Computed values

We ran GGA-PBEsol on the neutral strontium vacancy (V_Sr) (site 1 of 2) in orthorhombic Sr4MoAlO8 in Cmmm, no. 65 (28-atom simulation cell) (remark: doubtful: differences from other cells or methods may come from unequal k-meshes, smearings or other settings) and found that its largest spin moment on one atom is 0.000 μB.
We ran GGA-PBEsol on Cs6KNaS4 in I-42m and found that its energy of formation is -1.01 eV per atom.
We ran HSE on neutral hydrogen at an interstitial site (H_i) in cubic FeSeS in P213, no. 198 (24-atom simulation cell) and found that its calculated widest gap near the Fermi level is 1.276 eV and its calculated gap between filled and empty levels is 0.000 eV.
We ran PET-MAD-S 1.6 (machine-learned potential) on the neutral vanadium vacancy (Vac_V) (site 2 of 2) in hexagonal V4GeSiN2 in P-6m2, no. 187 (32-site supercell, all Δμ = 0 relative to the elemental phases) and found that its defect formation energy is 0.85 eV.
When tetragonal SrCoZnP in P4/nmm, no. 129 is calculated with MACE-MPA-0 (machine-learned potential), the volume is 20.2 Å³ per atom.
When a gallium-on-germanium substitution (Ga_Ge) (site 1 of 2) in tetragonal Y8AuGe5 in I-4, no. 82 (sublattice concentration 1/10) is calculated with HSE, the density of states within about 0.4 eV of the Fermi level is 0.423 states/eV per atom.
We ran r²SCAN on the (1 1 1) face of cubic RhNi3 in Pm-3m, no. 221 (t_film = 6.2 Å) and found that its calculated band gap is 0.00 eV.
We ran GGA-PBEsol on rhombohedral CuCoS2 in R-3m, no. 166 and found that its lowest optical phonon at the zone centre (negative if imaginary) is 95.39 cm⁻¹.
When hexagonal vanadium disilicide is calculated with GGA-PBEsol, the energy of formation is -0.58 eV per atom. In the lab, it shows a formation enthalpy of -122.2 kJ/mol (hexagonal, 298 K).
We ran r²SCAN+D3(BJ) on monoclinic copper metagermanate (CuGeO3) in C2/m, no. 12 (remark: not the ground state) and found that its net moment is 0.20 μB per atom.
We ran HSE on the (1 0 0) face of orthorhombic UWC2 in Pnma, no. 62 (t_film = 11.2 Å) (remark: doubtful: it includes the strain energy of another functional's geometry) and found that its surface energy is 3.70 J/m².
When a (110)-oriented slab of La3CuO6 (around 10 Å in thickness, indices relative to the ordered structure's axes, outermost O exchanged for S) is calculated with DFT-LDA, the ionization potential is 5.80 eV.